Calculated properties

| Crystal | Space group | System | Method | Remark | Workfunction [eV] |
|---|---|---|---|---|---|
| monoclinic MgAu8Al2 (110) | C2/m | 7.7-Å-thick slab | WC | - | 4.89 |
| tetragonal RhNiP (100) | P4/nmm | 3.5-Å-thick slab | r2SCAN+rVV10 | - | 4.88 |
| orthorhombic YNiGa2 (001) | Cmcm | 9.9-Å-thick slab | DFT-PBEsol | - | 4.20 |
| RuPtZnAl | F-43m | (110) surface, 17.0 Å film | r2SCAN+SOC | - | 4.87 |
| rhombohedral Sc4RhInGa2 (11-20) | R-3m | 11.8-Å-thick slab | DFT-HSE06 | - | 3.89 |
| tetragonal Y4BiTe3 (100) | I4/mmm | 9.2-Å-thick slab | DFT-r2SCAN | - | 2.90 |
| monoclinic Ag2Cu2TeO6 (010) | C2/m | 4.4-Å-thick slab | DFT-PBEsol | not the ground state | 5.45 |
| cubic CaYIr (110) | F-43m | 21.4-Å-thick slab | DFT-PBEsol | - | 3.09 |
| Hf2CoGe2 | P4/mbm | (100) surface, 6.2 Å film | DFT-HSE06 | - | 4.02 |
| VHf2NbC4 | C2/m | (010) surface, 7.9 Å film | GAM | - | 3.54 |
| TaRu2Ge | - | (100) film, about 8 Å thick (on the ordered crystal's own axes), with Cu for the outermost Ru | DFT-HSE06 | - | 4.27 |
| tetragonal TaAu2Cu (110) | P4mm | 6.1-Å-thick slab | DFT-PBEsol | - | 4.71 |